DFT results

According to LDA on r2SCAN+rVV10 geometries, the 180° domain wall on (11-20) in wurtzite ZnO (the armchair inversion boundary, at -3% biaxial strain across the polar axis) (remark: not checked against measurements) has a wall energy of 263.8 mJ/m² and a barrier for the whole wall to move one step of 216.5 mJ/m². According to r²SCAN, w-BeO with a 180° domain wall on (21-30) (an IDB* with a kink every 2½ cells, whose step moves those kinks, at -4% biaxial strain across the polar axis) (remark: not checked against measurements) has a wall energy of 286.6 mJ/m², a barrier for the whole wall to move one step of 252.2 mJ/m² and a change in polarization across the wall of 274.1 μC/cm². At the r2SCAN+rVV10 level, the (100) 180° DW in polar Pca21-phase HfO2 (with the tetragonal pattern reversed and the polar layers in register, strained across the polar axis by 0% along a and +3% along b) (remark: not checked against measurements) shows a wall energy of 313.1 mJ/m², a barrier for the whole wall to move one step (with oxygen crossing the cation plane) of 23.3 mJ/m², a field that removes the barrier for the whole wall to move at 0 K (with oxygen crossing the cation plane) of 2.8 MV/cm, a change in polarization across the wall (with oxygen crossing the cation plane) of 137.2 μC/cm² and an expansion across the wall of -6 pm. At the LDA on r2SCAN+rVV10 geometries level, w-Ga0.500Sc0.500N with a 180° domain wall on (10-10) (the zigzag inversion boundary IDB*, one random arrangement of 216 sites) (remark: not checked against measurements) shows a wall energy of 170 mJ/m² and a mean barrier for the wall to move one step, held flat of 162 mJ/m². According to LDA on r2SCAN+rVV10 geometries, the 180° domain wall on (21-30) in wurtzite Zn0.500Mg0.500O (an IDB* with a kink every 2½ cells, whose step moves those kinks, one random arrangement of 216 sites) (remark: not checked against measurements) has a wall energy of 191 mJ/m². According to r2SCAN on r2SCAN+rVV10 geometries, w-Al0.250In0.750N with a 180° domain wall on (11-20) (the armchair inversion boundary, one random arrangement of 240 sites) (remark: not checked against measurements) has a wall energy of 269 mJ/m² and a mean barrier for the wall to move one step, held flat of 270 mJ/m². At the r2SCAN+rVV10 level, w-ZnSe with a 180° domain wall on (21-30) (an IDB* with a kink every 2½ cells, whose step moves those kinks, at -3% biaxial strain across the polar axis) (remark: not checked against measurements) shows a wall energy of 218.1 mJ/m², a barrier for the whole wall to move one step of 98.3 mJ/m², a field that removes the barrier for the whole wall to move at 0 K of 27 MV/cm and a change in polarization across the wall of 126.1 μC/cm². At the r²SCAN level, the 180° DW parallel to (10-10) in R3c LiTaO3 (the X wall, at -1% biaxial strain across the polar axis) (remark: not checked against measurements) shows a wall energy of 99 mJ/m², a barrier for the whole wall to move one step of 16.7 mJ/m² and a change in polarization across the wall of 126.3 μC/cm². At the r²SCAN level, the 180° domain wall on (31-40) in wurtzite AlN (an IDB* with a kink every 3½ cells, whose step moves those kinks, at +2% biaxial strain across the polar axis) (remark: not checked against measurements) shows a wall energy of 246.4 mJ/m², a barrier for the whole wall to move one step of 120.0 mJ/m² and a change in polarization across the wall of 251.0 μC/cm². According to r2SCAN+rVV10, the (100) 180° DW in polar Pca21-phase ZrO2 (with the tetragonal pattern kept and the polar layers in register) (remark: not checked against measurements) has a wall energy of 214.8 mJ/m², a barrier for the whole wall to move one step (with oxygen staying in its cation tetrahedron) of 63.5 mJ/m², a field that removes the barrier for the whole wall to move at 0 K (with oxygen staying in its cation tetrahedron) of 5.8 MV/cm, a change in polarization across the wall (with oxygen staying in its cation tetrahedron) of 107.4 μC/cm² and an expansion across the wall of 2 pm. At the LDA on r2SCAN+rVV10 geometries level, w-Al0.583Sc0.417N with a 180° domain wall on (11-20) (the armchair inversion boundary, one random arrangement of 240 sites) (remark: not checked against measurements) shows a wall energy of 173 mJ/m² and a mean barrier for the wall to move one step, held flat of 128 mJ/m². According to r2SCAN+rVV10, the 180° domain wall on (010) in polar orthorhombic (Pca21) Zr0.982Si0.018O2 (with the tetragonal pattern reversed and the polar layers in register, which is locally Pbca, one random arrangement of 168 sites) (remark: not checked against measurements) has a wall energy of -20 mJ/m². At the r2SCAN+rVV10 level, w-GaN with a 180° domain wall on (11-20) (the armchair inversion boundary, at -4% biaxial strain across the polar axis) (remark: not checked against measurements) shows a wall energy of 503.4 mJ/m², a barrier for the whole wall to move one step of 446.3 mJ/m², a field that removes the barrier for the whole wall to move at 0 K of 34 MV/cm and a change in polarization across the wall of 304.4 μC/cm². According to r2SCAN+rVV10, w-CuI with a 180° domain wall on (11-20) (the armchair inversion boundary, at -3% biaxial strain across the polar axis) (remark: not checked against measurements; a lower form on the path isn't counted) has a wall energy of -17.7 mJ/m². At the PBEsol on r2SCAN+rVV10 geometries level, the (010) 180° DW in polar Pca21-phase Hf0.821Y0.089Nb0.089O2 (with the tetragonal pattern reversed and the polar layers in register, which is locally Pbca, one random arrangement of 168 sites) (remark: not checked against measurements) shows a wall energy of -31 mJ/m² and a mean barrier for the wall to move one step, held flat (with oxygen crossing the cation plane) of 262 mJ/m². At the HSE06 on r2SCAN+rVV10 geometries level, the 180° domain wall on (10-10) in wurtzite Ga0.870B0.130N (the zigzag inversion boundary IDB*, one random arrangement of 216 sites) (remark: not checked against measurements) shows a wall energy of 296 mJ/m² and a mean barrier for the wall to move one step, held flat of 617 mJ/m². According to LDA on r2SCAN+rVV10 geometries, the (100) 180° DW in polar Pca21-phase Hf0.5Zr0.5O2 (with the tetragonal pattern kept and the polar layers shifted by half a cell, cations ordered in planes that alternate along c, at -1% biaxial strain across the polar axis) (remark: not checked against measurements) has a wall energy of 510.2 mJ/m² and a barrier for the whole wall to move one step (with oxygen staying in its cation tetrahedron) of 2.5 mJ/m². At the LDA on r2SCAN+rVV10 geometries level, w-Al0.167Ga0.833N with a 180° domain wall on (10-10) (the zigzag inversion boundary IDB*, one random arrangement of 216 sites) (remark: not checked against measurements) shows a wall energy of 329 mJ/m² and a mean barrier for the wall to move one step, held flat of 554 mJ/m². At the r2SCAN+rVV10 level, the 180° domain wall on (11-20) in wurtzite Al0.667Mg0.167Ti0.167N (the armchair inversion boundary, one random arrangement of 240 sites) (remark: not checked against measurements) shows a wall energy of 254 mJ/m² and a mean barrier for the wall to move one step, held flat of 161 mJ/m². According to HSE06 on r2SCAN+rVV10 geometries, the (100) 180° DW in polar Pca21-phase Zr0.75Hf0.25O2 (with the tetragonal pattern kept and the polar layers shifted by half a cell, cations ordered with one Hf in each 12-atom cell) (remark: not checked against measurements; the cell's two walls may interact) has a wall energy of 329.4 mJ/m² and a barrier for the whole wall to move one step (with oxygen staying in its cation tetrahedron) of 1.9 mJ/m². At the HSE06 on r2SCAN+rVV10 geometries level, the 180° domain wall on (010) in polar orthorhombic (Pca21) Hf0.944Si0.056O2 (with the tetragonal pattern kept and the polar layers in register, one random arrangement of 216 sites) (remark: not checked against measurements; the walls aren't all flat; a lower form on the path isn't counted) shows a wall energy of 110 mJ/m² and a mean barrier for the wall to move one step, held flat (with oxygen staying in its cation tetrahedron) of 60 mJ/m². According to LDA on r2SCAN+rVV10 geometries, w-MgSe with a 180° domain wall on (31-40) (an IDB* with a kink every 3½ cells, whose step moves those kinks) (remark: not checked against measurements) has a wall energy of 90.9 mJ/m² and a barrier for the whole wall to move one step of 44.5 mJ/m². According to r2SCAN+rVV10, the 180° domain wall on (11-20) in wurtzite CdS (the armchair inversion boundary, at +3% biaxial strain across the polar axis) (remark: not checked against measurements) has a wall energy of 103.4 mJ/m², a barrier for the whole wall to move one step of 66.4 mJ/m², a field that removes the barrier for the whole wall to move at 0 K of 13 MV/cm and a change in polarization across the wall of 93.7 μC/cm². At the r²SCAN level, the (100) 180° domain wall in tetragonal KNbO3 (at -2% biaxial strain across the polar axis) (remark: not checked against measurements) shows a wall energy of 30.9 mJ/m² and a change in polarization across the wall of 115.3 μC/cm².